{"compound": "full-Heusler Rh2SnTi", "method": "DFT-r2SCAN", "density [g/cm³]": 9.85, "cohesive energy [eV/atom]": 5.41, "states at Fermi level [per eV per atom]": 0.99}